a Ge dangling bond (backed by two Ge and one O) with added F near the interface of HfO2 on Ge(001), 0.3 Å into the Ge from interface 2, the lower (001) face of Ge against HfO2 by DFT (r2SCAN) (remark: one site in one model; shallow levels aren't counted; a lower structure may be missing) → thermodynamically stable charge state across the entire band gap of Ge 0.00 e
the gas-phase dissociative ionization e⁻ + BeI → Be⁺ + I + 2 e⁻ by r2SCAN-D4//ωB97X-D3(BJ) (remark: not checked against measurements) → thermodynamic energy threshold E_thr at 0 K 11.52 eV
reaction CHClI(g) + e⁻ → CClI⁺(g) + H⁻(g) + e⁻ by ωB97M-V//ωB97X-D3(BJ) (remark: not checked against measurements) → thermodynamic energy threshold E_thr at 0 K 11.62 eV
gas-phase reaction HfCpCl3 + Si(OCH3)(OSiH3)3 → Hf(CH3O)CpCl2 + SiCl(OSiH3)3, second reactant: a molecular model of a methoxy group; surface modeled: silica by transition-state theory with Eckart tunneling on PW6B95-D3(BJ)//ωB97X-D3(BJ) (remark: not checked against measurements; another of the model's groups binds in the highest saddle, which may lie too low) → decadic logarithm of the reaction rate constant in cm³ per molecule per second at 100 °C in the high-pressure limit -22.7, decadic logarithm of the reaction rate constant in cm³ per molecule per second at 200 °C in the high-pressure limit -21.9, decadic logarithm of the reaction rate constant in cm³ per molecule per second at 300 °C in the high-pressure limit -21.3, decadic logarithm of the reaction rate constant in cm³ per molecule per second at 400 °C in the high-pressure limit -20.9
the gas-phase dissociative ionization e⁻ + SiMe2(iBu) → SiMe2 + iBu⁺ (rearranged) + 2 e⁻ by r2SCAN-D4//ωB97X-D3(BJ) (remark: not checked against measurements) → thermodynamic energy threshold E_thr at 0 K 9.13 eV
polar orthorhombic (Pca21) Hf0.5Zr0.5O2 with Y on 6.25% of the cation sites and Ta on 6.25% of the cation sites, (001) film at -2% biaxial strain, one quasi-random Hf14Zr14Y2Ta2O64 cell, single domain, axis 1 the long one and 3 along the polarization as counted from fluorite by r2SCAN+rVV10 → clamped-ion piezoelectric stress constant e33 0.68 C/m2, internal-relaxation part of the piezoelectric stress coefficient e33 -1.60 C/m2, clamped-ion elastic stiffness constant c33 454 GPa
gas-phase dissociative ionization e⁻ + Pd(hfac)2 → Pd(hfac)⁺ + hfac + 2 e⁻, hfac: hexafluoroacetylacetonato by ωB97M-V//ωB97X-D3(BJ) (remark: not checked against measurements) → thermodynamic energy threshold E_thr at 0 K 12.22 eV
diamond cubic Si [Fd-3m], vacancy of Si next to a vacancy of Si, charge -1, spin 1/2, about Cs symmetry, nucleus: Si with 4 Si at 2.36 Å, 9.69 Å from the atom with the most spin by hybrid DFT (HSE06) (remark: the ground state is unsure; may not be the lowest state of this charge; may be spin-contaminated; not the lowest state that a search found; the isotropic part lacks core polarization) → smallest-magnitude principal value of the ²⁹Si hyperfine tensor 19.8 MHz, ²⁹Si hyperfine parameter A2 (principal values ordered by magnitude) 20.8 MHz, ²⁹Si HF tensor principal value Aii (largest in magnitude) 32.6 MHz
orthorhombic ReAl6 [Cmcm, no. 63], Al-on-Re antisite (Al_Re) by LAK + defect scattering theory (remark: not checked against measurements; only the initial slope, as a whole at.% may add far less; may not be converged with the cell's size) → isotropic average of the dilute-limit defect resistivity per at.% 152 μΩ cm per at.%
orthorhombic Ru2Si [Pnma, no. 62], freestanding (001) thin film (t = 0.99 nm), 16 atomic layers, both faces Si-terminated and cut 0.24 Å above the next Ru layer, 300 K, current along [100] by PBEsol + non-self-consistent spin-orbit coupling on rescaled r2SCAN geometries (remark: not checked against measurements) → Sharvin conductance per unit width with EF shifted by -0.2 eV 4.59 G₀/nm, Sharvin conductance per unit width with EF shifted by -0.1 eV 4.94 G₀/nm, Sharvin conductance per unit width with EF shifted by +0.1 eV 5.03 G₀/nm, Sharvin conductance per unit width with EF shifted by +0.2 eV 5.10 G₀/nm
dissociative ionization of gaseous BHFCl into BFCl + H⁺ + 2 e⁻ by electron impact by PBE0-D3(BJ)//ωB97X-D3(BJ) (remark: not checked against measurements) → thermodynamic energy threshold E_thr at 0 K 17.98 eV
m-ZrO2(001)/a-SiO2 heterostructure, O atom (bonded to 2 Si at 1.62 Å with an angle of 131°; 6.7 Å into the amorphous SiO2 from the interface) in a stack by PBEsol ΔSCF on HSE06 geometries (remark: atoms' shifts narrowly missed their lab check; one small model of the interface; includes this model's interface dipole) → ΔEB(O 1s) relative to the average inside monoclinic ZrO2 1.91 eV, initial-state part of the O 1s shift (relative to the mean line inside the monoclinic ZrO2) -0.02 eV, final-state (screening) part of the O 1s shift (relative to the mean line inside the monoclinic ZrO2) 1.93 eV
adsorbate-free Ru(0001) surface, ordered monolayer of the carboxylic acid C12H24O2 (R-COOH → RCOO* + ½ H2, R = undecyl), 3.97 molecules per nm², 1 per cell by rev-vdW-DF2 → count of tail torsion angles in the gauche state 0 per cell, average number of bonds formed with the substrate 2 per molecule, average length of the bonds between the molecule's oxygen and surface ruthenium 2.10 Å
hydroxylated monoclinic HfO2 (001) slab, 7.6 bridging OH per nm², etch step *Hf + *OH + HF(g) + H2O(g) → *Hf-F + H2O(g) + H2O(g) (HF turning OH into H2O, with H2O as the proton's relay), 1.06 nm² cell by r2SCAN+rVV10 (remark: not checked against measurements; a better way to the gas may need less; a lower path may exist; the barrier may be largely the molecule's release from another site) → effective activation energy Ea,eff (largest uphill climb from any state to a later one, desorption included) 1.98 eV
argutite (GeO2), H at the O position (H_O), in the growth that favours it most, with chemical potentials relative to the elements of -0.71 eV for H and -2.73 eV for O by r2SCAN with HSE06 band edges (remark: not checked against measurements) → formation energy at the VBM for charge state +1 -0.53 eV, formation energy at the VBM for charge state -1 7.57 eV, defect formation energy at mid-gap 1.35 eV
the reaction H2* → 2 H* on Mo(110) precovered with 2.7 N(CH3)2 per nm², 1.12 nm² cell by RPBE//rev-vdW-DF2 (remark: the top lies below the separated reactants or products) → reverse activation barrier from the separately adsorbed products 1.05 eV, transition-state energy referenced to the vapour-phase reactant -0.22 eV, transition-state destabilization relative to the clean surface, both energies referenced to the gas (positive = less stable) -0.08 eV